DFT results

Q: What does optB88-vdW//rev-vdW-DF2 give for the decomposition of surface-bound Al(CH3)2Cl2 to surface-bound Al(CH3)Cl2 and CH3 on aluminum-terminated NiAl(100) (remark: the same calculation in rev-vdW-DF2 missed its lab check; the barrier may be too low, as DFT didn't follow the whole path)?
A: The activation barrier from the adsorbed reactant is 0.21 eV.

Task: estimate the DFT-PBEsol result for the band of the bend of OH bonded to Ga (one mode per cell) at the reacting site after the step O-SiH2(NEt2)* + H2O → O-SiH2(OH)* + HNEt2 (earlier: SiH2(NEt2)2 binds at O-H and loses NEt2 as HNEt2) on a-InGaZnO4 terminated by OH at an areal density of 6.9 nm⁻² (cell area 1.2 nm²) (remark: not checked against measurements; one small patch, and a learned potential made the glass; the product may have lower forms; rough, from few k-points).
Answer: infrared intensity (per cell, summed over both in-plane directions) 110 km/mol

Task: estimate the LAK with a full core hole on r2SCAN geometries result for an O atom (neighbours Ga at 1.88 Å (which has 4 O), Zn at 2.14 Å (4 O), In at 2.14 Å (5 O), In at 2.18 Å (6 O); 2.6 Å from the defect) at an O vacancy (charge 0; the missing O was bonded to 2 In and 2 Zn; nearest metals Zn at 1.4 Å, Zn at 1.5 Å, In at 2.4 Å, In at 2.6 Å and Zn at 3.6 Å) in amorphous indium gallium zinc oxide with an atomic ratio of In:Ga:Zn = 3:1:1 (remark: such values missed their lab check; a learned potential made the glass).
Answer: shift of the onset of the O K-edge absorption (relative to the same atom without the defect) -0.33 eV and shift of the centroid of the O K-edge absorption (relative to the same atom without the defect) -0.06 eV

Task: estimate the HSE06 ΔSCF on r2SCAN geometries result for a Ga atom (neighbours O at 1.81, 1.87, 1.99 and 2.08 Å; H at 1.59 Å; nearest metal Ga at 3.04 Å; 1.58 Å from the defect) at an O vacancy with one H 3.2 Å away (charge -1; as H on metal; the missing O was bonded to 3 In and 1 Ga; the metals nearest to the vacant site are Ga at 1.7 Å, In at 1.8 Å, In at 2.5 Å, Ga at 3.6 Å and Ga at 3.7 Å) in amorphous In-Ga oxide (In:Ga = 1:1) (remark: not checked against measurements; a learned potential made the glass; metals trap two of the electrons, and in HSE06 such forms are almost never as stable as charge +1; without the cell's charged background, about 0.2 eV higher per unit of positive charge).
Answer: core-level Ga 2p binding-energy shift (relative to its element's mean in the defect-free film) -0.17 eV

Task: estimate the DFT-PBEsol result for polar orthorhombic (Pca21) Hf0.75Zr0.25O2 with Gd on 12.5% of the cation sites and compensating vacancies on 3.12% of the O sites (stress-free, one quasi-random Hf21Zr7Gd4O62 cell, single domain, axis 1 the long one and 3 along the polarization as counted from fluorite) (remark: not checked against measurements).
Answer: piezoelectric constant e33 -0.73 C/m², piezoelectric constant e31 -0.09 C/m², piezoelectric constant e32 -1.01 C/m², piezoelectric constant e15 0.22 C/m² and piezoelectric constant e24 0.72 C/m²

Q: What does PW6B95-D3(BJ)//ωB97X-D3(BJ) give for the NbF5···PH3 precursor complex on the gas-phase protolysis pathway to Nb(PH2)F4 + HF (multiplicity: singlet) (remark: not checked against measurements)?
A: The enthalpy at 298 K relative to the separated reactants is -47.1 kJ/mol.

Q: What does r2SCAN+rVV10 give for the band of the bend of OH bonded to Hf and Zr (mixed with the Zr-O stretch of OH bonded to Hf and Zr; symmetric Hf-O stretch of OH bonded to two Hf; the lower in wavenumber of 2 such; one mode per cell) at the reacting site after the step O-H* + ZrCl4 → O-ZrCl3* + HCl on hydroxylated monoclinic HfO2(-111), with 2.3 terminal OH and 2.3 bridging OH per nm² (1.3 nm² cell) (remark: not checked against measurements; the product may have lower forms; less sure, as it couples to atoms that were held)?
A: The infrared intensity (per cell, field normal to the surface) is 19 km/mol.

Task: estimate the harmonic transition-state theory on rev-vdW-DF2 result for the reaction Al(EtCp)Cl2* → AlCl2* + (EtCp)* on Al/Ru-terminated RuAl(110) (remark: this method missed its lab check on barriers; an adsorbate's ring lies on the surface, and has nearly left its metal).
Answer: log10 of the forward rate constant in s⁻¹ (200 °C) 9.7, log10 of the forward rate constant in s⁻¹ (300 °C) 10.4 and log10 of the forward rate constant in s⁻¹ (400 °C) 10.9